Calculated properties

Task: estimate the DFT (PBE) result for SnSiGe$_2$ (P3m1) (+1.2% uniaxial strain along [11-20]).
Answer: computed band gap 0.00 eV

Task: estimate the PBE+D4 result for Ga5AlN2P4 (Cm).
Answer: directionally averaged hole effective mass (harmonic mean) 0.272 mₑ

Task: estimate the PET-OMAD-S (machine-learned potential) result for β-germanium nitride (P6$_3$/m).
Answer: C44 63.43 GPa, Poisson's ratio (Voigt–Reuss–Hill average) 0.314, H$_V$ (empirical estimate) 11.83 GPa, longitudinal acoustic velocity (polycrystalline average) 7.409 km/s, v$_t$ (polycrystal) 3.862 km/s and Debye temperature from elastic constants 556.3 K
Measurements on Ge3N4 (γ, spinel, Fd-3m) find a Vickers hardness of 28 GPa.

Task: estimate the vdW-DF2 result for CrFeCl$_4$ (Cm).
Answer: formation energy from the elements -1.27 eV atom⁻¹